First-principles data

Within r2SCAN shifted to the HSE06 gap, Y3ScS6 [Pnnm, orthorhombic] is found to have a refractive index extrapolated to infinite wavelength of 2.65, a high-frequency dielectric constant of 7.05, an index of refraction at 589 nm of 2.88, a long-wavelength birefringence of 0.056, an optical anisotropy Δn (589 nm) of 0.052 and an E_onset (direct absorption, α = 1/μm) of 1.95 eV. K2Nd2US6 [C2/m] was studied in r2SCAN+rVV10 shifted to the HSE06 gap, where its refractive index extrapolated to infinite wavelength equals 2.07, its high-frequency dielectric constant equals 4.28, its index of refraction at 589 nm equals 2.14, its long-wavelength birefringence equals 0.166, its optical anisotropy Δn (589 nm) equals 0.201 and its E_onset (direct absorption, α = 1/μm) equals 3.17 eV. Within r2SCAN shifted to the HSE06 gap, CuCm4O7 [C2/m] is found to have a refractive index extrapolated to infinite wavelength of 2.25, a high-frequency dielectric constant of 5.07, an index of refraction at 589 nm of 2.36, a long-wavelength birefringence of 0.319, an optical anisotropy Δn (589 nm) of 0.474 and an Abbe number of 12. chromic fluoride [R-3c, rhombohedral] was studied in r2SCAN+U shifted to the HSE06 gap, where its refractive index extrapolated to infinite wavelength equals 1.60, its high-frequency dielectric constant equals 2.55, its index of refraction at 589 nm equals 1.61, its long-wavelength birefringence equals 0.013, its optical anisotropy Δn (589 nm) equals 0.014 and its Abbe number equals 53. In experiments on it, the refractive index is 1.582 (at 589 nm, greatest principal value). KBiSnI6 [P312, trigonal] was studied in r2SCAN shifted to the HSE06 gap with spin–orbit coupling, where its refractive index extrapolated to infinite wavelength equals 2.40, its high-frequency dielectric constant equals 5.77, its index of refraction at 589 nm equals 2.77, its long-wavelength birefringence equals 0.056, its optical anisotropy Δn (589 nm) equals 0.115 and its E_onset (direct absorption, α = 1/μm) equals 1.82 eV. YVRh2Sb2 [Pmn21] was studied in r2SCAN shifted to the HSE06 gap, where its refractive index extrapolated to infinite wavelength equals 4.23, its high-frequency dielectric constant equals 17.9, its index of refraction at 589 nm equals 5.42, its long-wavelength birefringence equals 0.045, its optical anisotropy Δn (589 nm) equals 0.342 and its E_onset (direct absorption, α = 1/μm) equals 1.51 eV. BiF3 [Imm2] was studied in r2SCAN shifted to the HSE06 gap with spin–orbit coupling, where its refractive index extrapolated to infinite wavelength equals 1.83, its high-frequency dielectric constant equals 3.36, its index of refraction at 589 nm equals 1.87, its long-wavelength birefringence equals 0.085, its optical anisotropy Δn (589 nm) equals 0.091 and its Abbe number equals 35. When BiF3 (phase not stated) is measured, the refractive index is 1.64 (at 10000 nm). Mn3TiO8 [R-3m] was studied in r2SCAN+U+rVV10 shifted to the HSE06 gap, where its refractive index extrapolated to infinite wavelength equals 2.43, its high-frequency dielectric constant equals 5.89, its index of refraction at 589 nm equals 2.57, its long-wavelength birefringence equals 0.516, its optical anisotropy Δn (589 nm) equals 0.600 and its Abbe number equals 13. Fr2DyAgF6 [Fm-3m] was studied in r2SCAN shifted to the HSE06 gap (remark: 4f levels left out), where its refractive index extrapolated to infinite wavelength equals 1.58, its high-frequency dielectric constant equals 2.49, its index of refraction at 589 nm equals 1.59, its Abbe number equals 77, its E_onset (direct absorption, α = 1/μm) equals 6.31 eV and its calculated blueshift of the absorption onset from the bandgap equals 1.21 eV. Within r2SCAN shifted to the HSE06 gap with spin–orbit coupling, Ag3Bi3TiS8 [R-3m, rhombohedral] is found to have a refractive index extrapolated to infinite wavelength of 3.94, a high-frequency dielectric constant of 15.5, an index of refraction at 589 nm of 4.04, a long-wavelength birefringence of 0.760, an optical anisotropy Δn (589 nm) of 0.301 and an E_onset (direct absorption, α = 1/μm) of 1.16 eV. Y2Co(SO4)2(TeO3)2 [P-1] was studied in r2SCAN+U shifted to the HSE06 gap, where its refractive index extrapolated to infinite wavelength equals 1.78, its high-frequency dielectric constant equals 3.18, its index of refraction at 589 nm equals 1.81, its long-wavelength birefringence equals 0.091, its optical anisotropy Δn (589 nm) equals 0.102 and its Abbe number equals 42. Within r2SCAN shifted to the HSE06 gap, LiDyZrS4 [Imma] is found to have a refractive index extrapolated to infinite wavelength of 2.46, a high-frequency dielectric constant of 6.03, an index of refraction at 589 nm of 2.73, a long-wavelength birefringence of 0.122, an optical anisotropy Δn (589 nm) of 0.262 and an E_onset (direct absorption, α = 1/μm) of 2.25 eV. Within r2SCAN shifted to the HSE06 gap with spin–orbit coupling, K3Ac2BiS6 [C2/m, monoclinic] is found to have a refractive index extrapolated to infinite wavelength of 2.30, a high-frequency dielectric constant of 5.30, an index of refraction at 589 nm of 2.48, a long-wavelength birefringence of 0.141, an optical anisotropy Δn (589 nm) of 0.189 and an Abbe number of 8.4. Within r2SCAN shifted to the HSE06 gap, TlCr5S8 [C2/m, monoclinic] is found to have a refractive index extrapolated to infinite wavelength of 2.98, a high-frequency dielectric constant of 8.87, an index of refraction at 589 nm of 3.43, a long-wavelength birefringence of 0.139, an optical anisotropy Δn (589 nm) of 0.221 and an E_onset (direct absorption, α = 1/μm) of 2.35 eV. Within r2SCAN+rVV10 shifted to the HSE06 gap, rock-salt SrSe [Fm-3m] is found to have a refractive index extrapolated to infinite wavelength of 2.17, a high-frequency dielectric constant of 4.70, an index of refraction at 589 nm of 2.27, an Abbe number of 15, an E_onset (direct absorption, α = 1/μm) of 3.71 eV and a calculated blueshift of the absorption onset from the bandgap of 0.64 eV. In the lab, it shows a refractive index of 2.22 (at 589 nm) and an electronic permittivity of 4.8 (rock-salt). ZnCoGe2O6 [P2_1/c, monoclinic] was studied in r2SCAN+U shifted to the HSE06 gap, where its refractive index extrapolated to infinite wavelength equals 1.86, its high-frequency dielectric constant equals 3.48, its index of refraction at 589 nm equals 1.90, its long-wavelength birefringence equals 0.030, its optical anisotropy Δn (589 nm) equals 0.030 and its Abbe number equals 34. Within r2SCAN+rVV10 shifted to the HSE06 gap, SrSnTeSe [Pmm2, orthorhombic] is found to have a refractive index extrapolated to infinite wavelength of 3.53, a high-frequency dielectric constant of 12.5, a long-wavelength birefringence of 1.248, an optical anisotropy Δn (589 nm) of 0.283, an E_onset (direct absorption, α = 1/μm) of 0.91 eV and a calculated blueshift of the absorption onset from the bandgap of 0.22 eV. Within r2SCAN+rVV10 shifted to the HSE06 gap, C6H14N2O2Si [P-1, triclinic] is found to have a refractive index extrapolated to infinite wavelength of 1.59, a high-frequency dielectric constant of 2.52, an index of refraction at 589 nm of 1.61, a long-wavelength birefringence of 0.165, an optical anisotropy Δn (589 nm) of 0.179 and an Abbe number of 46. Ba2MnInS5 [Cmc2_1, orthorhombic] was studied in r2SCAN+rVV10 shifted to the HSE06 gap, where its refractive index extrapolated to infinite wavelength equals 2.73, its high-frequency dielectric constant equals 7.46, its index of refraction at 589 nm equals 2.34, its long-wavelength birefringence equals 0.266, its optical anisotropy Δn (589 nm) equals 0.661 and its E_onset (direct absorption, α = 1/μm) equals 1.10 eV. Rb2OsO2F4 [C2/m, monoclinic] was studied in r2SCAN shifted to the HSE06 gap, where its refractive index extrapolated to infinite wavelength equals 1.74, its high-frequency dielectric constant equals 3.04, its index of refraction at 589 nm equals 1.78, its long-wavelength birefringence equals 0.477, its optical anisotropy Δn (589 nm) equals 0.538 and its Abbe number equals 26. Within r2SCAN+U shifted to the HSE06 gap, VSiF6 [R-3, rhombohedral] is found to have a refractive index extrapolated to infinite wavelength of 1.43, a high-frequency dielectric constant of 2.05, an index of refraction at 589 nm of 1.44, a long-wavelength birefringence of 0.001, an optical anisotropy Δn (589 nm) of 0.001 and an Abbe number of 110. Within r2SCAN shifted to the HSE06 gap, Cd2OS [Cm] is found to have a refractive index extrapolated to infinite wavelength of 2.35, a high-frequency dielectric constant of 5.53, an index of refraction at 589 nm of 2.42, a long-wavelength birefringence of 0.027, an optical anisotropy Δn (589 nm) of 0.178 and an E_onset (direct absorption, α = 1/μm) of 1.26 eV. Within r2SCAN shifted to the HSE06 gap, NaNiPS4 [I4/mcm, tetragonal] is found to have a refractive index extrapolated to infinite wavelength of 2.14, a high-frequency dielectric constant of 4.58, an index of refraction at 589 nm of 2.23, a long-wavelength birefringence of 0.403, an optical anisotropy Δn (589 nm) of 0.484 and an Abbe number of 15. BaMoF6 [P-1] was studied in r2SCAN+U shifted to the HSE06 gap, where its refractive index extrapolated to infinite wavelength equals 1.64, its high-frequency dielectric constant equals 2.69, its index of refraction at 589 nm equals 1.66, its long-wavelength birefringence equals 0.068, its optical anisotropy Δn (589 nm) equals 0.075 and its E_onset (direct absorption, α = 1/μm) equals 5.14 eV.